Calculated properties

Task: estimate the r²SCAN+rVV10 result for Sr3CaY3Se8 (strontium calcium yttrium selenide) (space group R-3m).
Answer: ⟨q_Bader⟩(Sr) 1.47 e, ⟨q_Bader⟩(Ca) 1.47 e, ⟨q_Bader⟩(Y) 1.91 e and ⟨q_Bader⟩(Se) -1.45 e

Q: What does r²SCAN give for La2Ru3RhGe4 (lanthanum ruthenium rhodium germanide) (space group P-4m2)?
A: The ⟨q_Bader⟩(La) is 1.60 e, the ⟨q_Bader⟩(Ru) is -0.58 e, the ⟨q_Bader⟩(Rh) is -0.69 e and the ⟨q_Bader⟩(Ge) is -0.19 e.

Task: estimate the r²SCAN+rVV10 result for C10H14N2O6 (space group C2).
Answer: ⟨q_Bader⟩(C) 0.70 e, ⟨q_Bader⟩(H) 0.20 e, ⟨q_Bader⟩(O) -1.20 e and ⟨q_Bader⟩(N) -1.29 e

Q: What does r²SCAN give for Ti2AlSi3 (titanium aluminum silicide) (space group Amm2)?
A: The ⟨q_Bader⟩(Ti) is 1.20 e, the ⟨q_Bader⟩(Al) is 1.20 e and the ⟨q_Bader⟩(Si) is -1.20 e.